* famatinite-type Cu3SbSe4, substitutional Sn on the Sb site, substitution level 1/4: DFT (r2SCAN) substitution energy -0.98 eV
* Ni2Cu3 (Immm), (001)-oriented surface, 12.4-Å-thick slab: MACE-MPA-0 (machine-learned potential) surface energy per unit area 1.64 J/m2
* Ta (Im-3m), (111)-oriented surface, 4.8-Å-thick slab: DFT (PBE) (remark: doubtful) electronic DOS in a window of about ±0.2 eV centered on the Fermi energy 0.916 states/eV per atom
* tetrataenite (NiFe), neutral Ni antisite on the Fe site, 32-atom supercell, Fe-rich conditions: MACE-MPA-0 (machine-learned potential) defect formation energy 0.01 eV